Simulation summary

With DFT (PBEsol), we obtain for the point defect Vac_H^× (1-fold site) in Sr2H3B5O11 (space group C2) (42 atoms per supercell) (remark: doubtful: the cell isn't fully relaxed) a total spin magnetic moment of the cell of 1 μB and a maximum site-projected spin moment of 0.321 μB.

Calculations on the point defect Vac_Ag^× in CaAg2IrF8 (space group P2/m) (36 atoms per supercell) with HSE12s yield a total spin magnetic moment of the cell of 4 μB and a maximum site-projected spin moment of 0.659 μB.